DFT results

| Formula | Symmetry | System | Functional | Remark | Result |
|---|---|---|---|---|---|
| BaB2HfO6 | R-3 | +2% strain along [11-20], no Poisson relaxation | MACE-MPA-0+D3(BJ) (machine-learned potential) | - | E_strained − E_unstrained 3.598 meV/atom; uniaxial normal stress (compression negative) 4.325 GPa |
| RbYTe2 | P-3m1 | - | MACE-MPA-0 (machine-learned potential) | without LO-TO splitting | highest Γ-point phonon frequency 167 cm⁻¹ |
| Ag2Y3Sc | P4/mmm | - | r2SCAN | - | crystal density 5.704 g/cm3; avg. NN distance rNN 3.175 Å; a 3.600 Å; cell length c 11.85 Å; average nearest-neighbor distance at the 12-coordinate Sc site 3.469 Å |
| V4CP2N | P-3m1 | - | vdW-DF3-opt2 | - | average DOS within approximately ±0.2 eV of the Fermi level 0.591 states/eV per atom |
| Cu5Cr | Cmmm | - | r2SCAN | not the ground state; without LO-TO splitting | highest Γ-point phonon frequency 265 cm⁻¹ |
| WMgN2 | P6_3mc | - | PET-OMat-S (machine-learned potential) | - | mean atomic volume 11.0 Å³ per atom |
| BiBa2 | I4/mmm | - | HSE06 | - | average DOS within approximately ±0.2 eV of the Fermi level 0.380 states/eV per atom |
| InTl3P2As2 | C2 | - | HSE06 | without LO-TO splitting | highest Γ-point phonon frequency 311 cm⁻¹ |
| BaCuAs | P63/mmc | - | PBEsol | - | average DOS within approximately ±0.2 eV of the Fermi level 0.130 states/eV per atom; Hill shear modulus 36.69 GPa; Young's modulus E in the Hill approximation 91.33 GPa; elastic constant C11 118.3 GPa; elastic constant C12 32.29 GPa; elastic constant C13 37.95 GPa |
| ZnPtSr2 | R3m | - | HSEsol | - | mean atomic volume 32.5 Å³ per atom |
| RhNaTe2 | R-3m | - | r2SCAN+D3(BJ)-ATM | - | calculated Eg 0.45 eV |
| FeV3Ta2 | R-3m | - | r2SCAN | - | E_f -0.14 eV atom⁻¹ |